First-principles data

Within r2SCANh, LiZnAsO₄·H₂O (Pna2₁) is found to have a high-frequency dielectric constant of 2.55, a lowest zone-center optical phonon frequency of 43 cm⁻¹ and a highest phonon frequency at Γ with the non-analytical term correction of 3751 cm⁻¹.
Within r2SCAN+U+rVV10, Gd₂W₄O₁₅ (P1̄) is found to have a D_calc of 7.12 g/cc and a decomposition energy ΔEd (compound minus competing phases) of 78 meV per atom.
Within HSE, ordered Ba₀.₈Sr₀.₂O (I4/m) is found to have a total magnetic moment per atom of 0.00 μB/atom.
Li₅Ti₈O₁₆ (P1) was studied in r2SCAN+rVV10, where its signed spin polarisation of the current (majority +, minority −) equals 0.00 %, its rms group velocity of electrons at the Fermi energy equals 3.51 10⁵ m/s, its min. plasma freq. over all directions equals 0.53 eV, its resistivity × mean free path (ρλ) equals 53.5 10⁻¹⁶ Ω m², its ρλ along the best axis equals 34.4 10⁻¹⁶ Ω m² and its resistivity–mean free path product along the least favorable axis equals 598.1 10⁻¹⁶ Ω m².